crystal & symmetry & system & method & remark & result \\
\hline
oxygen vacancy (V_O) in amorphous indium zinc oxide with In:Zn = 1:1 & - & 3-site average, 3 In + 1 Zn around O, E_F = E_CBM, chemical potential from ½O2 & HSE06 & a learned potential made the glass; not checked against measurements; some of its traps are shallow in r2SCAN, and may ionise in a larger cell & formation energy (charge 0) 3.07 eV \\
the reaction Al(CH3)Cl* → Al(CH3)* + Cl* on Co(0001) & - & - & rev-vdW-DF2 & this method missed its lab check & activation barrier from the adsorbed reactant 0.01 eV \\
non-crystalline Ga2O3 & - & O atom (of a hydroxyl; neighbours Ga at 1.89 Å (which has 4 O), Ga at 1.99 Å (5 O); H at 0.985 Å; 0.98 Å from the defect) at interstitial H (charge +1; as a hydroxyl; nearest metals Ga at 2.4 Å, Ga at 2.5 Å, Ga at 2.8 Å, Ga at 3.3 Å and Ga at 3.3 Å) & HSE06 ΔSCF on r2SCAN geometries & a learned potential made the glass; includes a lasting rearrangement of the glass; without the cell's charged background, about 0.2 eV higher per unit of positive charge & core-level O 1s binding-energy shift (relative to its element's mean in the defect-free film) 1.22 eV \\
the reaction HF* → F* + H* on Si/Ti-terminated Ti5Si3(0001) & - & - & rev-vdW-DF2 & not checked against measurements; the program warned about an electronic state & reaction energy (each species adsorbed separately) -3.40 eV \\
O vacancy near the interface of amorphous Al2O3 on bixbyite In2O3(001) & - & 7.3 Å into the bixbyite In2O3 from interface 1, at a site bonded to 4 In & HSE06 & one site in one model; shallow levels aren't counted & stable charge across the gap of bixbyite In2O3 2 e \\
the gas-phase reaction CuEt → Cu + Et & - & - & ωB97M(2)//PBE0-D3(BJ) & - & bond dissociation enthalpy at 298 K 227.8 kJ/mol \\
zinc-blende GaP & F-43m & vacancy of Ga next to interstitial H, in its lowest form at each charge & DD-r2SCAN & not checked against measurements & lowest principal value of the elastic dipole (positive if it expands the crystal) (charge -2, Fermi level at the valence band top) -5.4 eV; middle principal value of the elastic dipole (positive if it expands the crystal) (charge -2, Fermi level at the valence band top) -2.7 eV; highest principal value of the elastic dipole (positive if it expands the crystal) (charge -2, Fermi level at the valence band top) -2.7 eV \\
anatase titanium dioxide & I41/amd, No. 141 & germanium dopant on a titanium site, charge +1, spin 1/2, about Cs symmetry, nucleus: O with 1 Ge at 1.97 Å and 2 Ti at 2.09 to 2.30 Å, with the most spin & HSE06 & - & net p spin on the atom (in its PAW sphere) 0.700 electrons \\
*SiCl3 → *SiCl2 + *Cl on the Co/Si-terminated CoSi2(110) facet & - & - & rev-vdW-DF2 & - & Cl-Si distance in the transition state (breaking bond) 2.56 Å; magnitude of the transition state's imaginary frequency (rigid slab) 38 cm-1; net Bader charge on the adsorbate in the transition state -0.29 e; zero-point correction to the forward barrier -0.01 eV \\
α-cristobalite SiO2(101) with 4.9 single silanols per nm² & - & C atom (in C6H21HfN3O4Ta; bonded to 3 H and N; one of 6 alike) of the adsorbed product of the step Ta-O-H* + Hf(NMe2)4 → Ta-O-Hf(NMe2)3* + HNMe2 (earlier: TaCl5 binds at O-H and loses Cl as HCl, then H2O replaces the grafted group's Cl with OH, releasing HCl (four times)), coverage 0.61 per nm² & HSE06 ΔSCF on r2SCAN+rVV10 geometries & not checked against measurements; the product may have lower forms & core-level C 1s binding-energy shift (relative to C bonded to 3 H and N in gaseous Hf(NMe2)4) -0.38 eV \\
brookite cell of 8 TiO2 units with tellurium on 4 of its titanium sites & - & single SQS, relaxed to zero stress & PBEsol & the same calculation in r2SCAN+rVV10 missed its lab check; functionals give different forms of the rutile cell; these methods wrongly put other TiO2 phases below rutile; the brookite cell's phonons weren't tested & energy relative to the rutile phase -143.1 meV per formula unit \\
HNEtMe adsorbed on Si(100)-(2×1), with one OH and one H on each dimer, and every OH on the same side of the row & - & coverage 0.85 per nm², intact & r2SCAN+rVV10 & not checked against measurements & adsorption energy (negative if bound) -0.91 eV \\
the reaction Rh(PF3)2* → Rh(PF3)* + PF3* on Al/Rh-terminated RhAl(110) & - & - & RPBE//rev-vdW-DF2 & an earlier saddle may be higher & activation barrier from the adsorbed reactant 0.83 eV \\
added chlorine atom in amorphous Ti42Si8N50 & - & in one cell, at the highest saddle of the easiest endless path, with nearby atoms Si 2.08, Ti 2.35, Ti 2.67, Ti 2.73 Å away, without zero-point energy & PBEsol on rescaled r2SCAN geometries & not checked against measurements; the glass itself settled at a saddle, which makes this unsure; for H in metallic glasses such barriers are mostly above the measured ones; a learned potential made the glass & activation energy of permeation (per atom, from Cl2 gas) 1.84 eV \\
HF adsorbed on bare Si0.5Ge0.5(100), with buckled dimers (p(2×2)) & - & coverage 0.82 per nm², intact & r2SCAN+rVV10 & one random arrangement of the alloy & deformation energy of the surface 0.06 eV; deformation energy of the adsorbate 0.03 eV; interaction energy of the deformed adsorbate and surface -0.44 eV; nonlocal dispersion term of the adsorption energy -0.07 eV; zero-point energy change on adsorption 0.05 eV; highest harmonic wavenumber of the adsorbate 3359 cm-1 \\
aqueous cleavage of the Si-O bond of Si(OH)2-O in the ring Si(OH)2O(SiH2O)2 (a cluster model of strained SiO2) by F⁻ & - & associative pathway, 3 additional explicit waters, etchant concentration 1 mol/L & ωB97M-V/SMD//B3LYP-D4 & this method missed its lab check & Gibbs energy of the reactant complex relative to the separated reactants (25 °C) 15.7 kJ/mol; Gibbs energy of the first transition state relative to the separated reactants (Si-F forms, 25 °C) 33.7 kJ/mol; Gibbs energy of the intermediate relative to the separated reactants (adduct, 25 °C) 17.8 kJ/mol; Gibbs energy of the second transition state relative to the separated reactants (Si-O breaks, 25 °C) 43.7 kJ/mol; Gibbs energy of the product complex relative to the separated reactants (25 °C) 16.6 kJ/mol \\